{"formula": "OCH3 adsorbate on a hydroxylated α-Al2O3(0001) surface with a bridging OH coverage of 15.3 per nm²", "case": "coverage 0.73 per nm², intact", "xc": "r2SCAN+rVV10", "net Bader charge on the adsorbate [e]": -0.07, "vacuum level shift on adsorption [eV]": 0.27, "magnitude of the adsorbate's Hirshfeld spin moment [μB]": 0.90}
{"formula": "a single Mo adatom on W(110)", "case": "unreacted with the surface", "xc": "PBEsol", "remark": "the same calculation in r2SCAN+rVV10 missed its lab check", "binding energy against the free atom (positive if bound) [eV]": 6.21}
{"formula": "bare Mo(110) versus amorphous InGaZnO4 with 6.9 OH per nm²", "case": "initial uptake of MoO2Cl2 with no inhibitor, precursor at 10 Pa", "xc": "transition-state theory on optB88-vdW//r2SCAN+rVV10 (no better than guessing on published processes)", "remark": "r2SCAN+rVV10 missed its lab check on sticking probabilities; first steps on ideal surfaces, not a film's selectivity; one patch of a glass that a learned potential made; the slab has a lower form; this approach missed its lab check on selectivity; uptake on InGaZnO4 may be too high; uptake on Mo(110) may be too high", "log10 of the uptake rate on Mo(110) over that on InGaZnO4 (250 °C)": 0.0}
{"formula": "single-silanol-terminated (101) surface of α-cristobalite SiO2 with a hydroxyl density of 4.9 nm⁻²", "case": "etch step (*O)3Si(CH3) + HF(g) → (*O)3SiF + CH4(g) (HF replacing CH3), 1.63 nm² cell", "xc": "transition-state theory on HSE06-D3(BJ)//r2SCAN+rVV10", "remark": "r2SCAN+rVV10 missed its lab check on barriers", "log10 of the rate of crossing the barrier in s⁻¹ (from the gas at 1 Torr, per free site, 25 °C)": -25.1, "log10 of the rate of crossing the barrier in s⁻¹ (from the gas at 1 Torr, per free site, 250 °C)": -13.3, "log10 of the rate of crossing the barrier in s⁻¹ (from the gas at 1 Torr, per free site, 600 °C)": -7.0, "log10 of the rate constant of crossing the barrier in s⁻¹ (from the adsorbed state, 25 °C)": -23.8, "log10 of the rate constant of crossing the barrier in s⁻¹ (from the adsorbed state, 250 °C)": -8.2, "log10 of the rate constant of crossing the barrier in s⁻¹ (from the adsorbed state, 600 °C)": 0.1}
{"formula": "a single Co adatom on bare RuO2(110)", "case": "unreacted with the surface", "xc": "RPBE", "remark": "the same calculation in r2SCAN+rVV10 missed its lab check; the slab's magnetism may be an artefact", "binding energy against the free atom (positive if bound) [eV]": 2.96}
{"formula": "Zn atom occupying the B lattice site of a freestanding h-BN single layer", "xc": "rev-vdW-DF2", "remark": "the conduction band edge is a weakly bound state; such values missed their lab check", "transition level below conduction band (+1/0) [eV]": 4.82, "transition level below conduction band (0/-1) [eV]": 2.98}
{"formula": "gaseous YI2(OH)", "case": "name: hydroxodiiodoyttrium", "xc": "ωB97M-V//ωB97X-D3(BJ)", "I 5p share of the orbital emptied by vertical ionization [%]": 96, "root-mean-square radius of the orbital emptied by vertical ionization [Å]": 2.8}
{"formula": "MnP-type RhSi(010) roughened by a half-monolayer strip of its own atoms between two straight steps", "case": "steps about 12.8 Å apart, 142 Å² surface cell", "xc": "LAK + Boltzmann transport", "remark": "the same calculation in r2SCAN missed its lab check on pure metals", "diffuseness 1 - p of electron scattering (share of drift momentum lost, 0 if specular)": 0.857, "added resistivity times thickness per surface of a thick film (averaged over current directions) [μΩ cm nm]": 173.74, "added resistivity times thickness per surface of a thick film (current along [100], parallel to the steps) [μΩ cm nm]": 299.05, "added resistivity times thickness per surface of a thick film (current along [001], across the steps) [μΩ cm nm]": 48.77}